Calculated properties

## amorphous SiO2 with 4.1 OH per nm², surface O atom (bonded to Si, and to B of the adsorbate; 0.4 Å below the adsorbate-free surface's top heavy atom) beside the adsorbed product of the step O-H* + BCl3 → O-BCl2* + HCl, coverage 0.69 per nm²
r2SCAN ΔSCF on r2SCAN+rVV10 geometries results
remark: its lab check passed, but had no case like this; one small patch, and a learned potential made the glass; the surface is metastable, as it has a lower form; the product may have lower forms
binding energy E_b of the oxygen 1s level with respect to the vacuum level of the surface without adsorbates (calibrated to one measured line): 538.89 eV
ΔE_B(O 1s) relative to the substrate line: 0.69 eV
initial-state O 1s chemical shift referenced to the substrate signal: 0.57 eV
core-hole screening contribution to the O 1s BE shift relative to the substrate signal: 0.12 eV

## OH-terminated m-HfO2(-111) (terminal OH: 2.3 nm⁻², bridging OH: 2.3 nm⁻²), surface O atom (bonded to Hf, and to Ti of the adsorbate; accepting an H bond from O; level with the adsorbate-free surface's top heavy atom) beside the adsorbed product of the step O-H* + Ti(OiPr)4 → O-Ti(OiPr)3* + iPrOH, adsorption density 0.76 nm⁻²
PBEsol ΔSCF on r2SCAN+rVV10 geometries results
remark: its lab check passed, but had no case like this; the product may have lower forms
binding energy E_b of the oxygen 1s level with respect to the vacuum level of the surface without adsorbates (calibrated to one measured line): 535.17 eV
ΔE_B(O 1s) relative to the substrate line: -0.18 eV

## amorphous Al2O3 with 7.2 OH per nm², surface O atom (bonded to 3 Al; 3.0 Å below the adsorbate-free surface's top heavy atom) beside reacted SiMe3Cl (split into C3H9Si (on O) and Cl (with no bond to the surface)), coverage 0.90 per nm²
r2SCAN ΔSCF on r2SCAN+rVV10 geometries results
remark: its lab check passed, but had no case like this; one small patch, and a learned potential made the glass; the surface is metastable, as it has a lower form; other products may be lower
binding energy E_b of the oxygen 1s level with respect to the vacuum level of the surface without adsorbates (calibrated to one measured line): 535.68 eV
ΔE_B(O 1s) relative to the substrate line: -0.35 eV
initial-state O 1s chemical shift referenced to the substrate signal: -0.56 eV
core-hole screening contribution to the O 1s BE shift relative to the substrate signal: 0.21 eV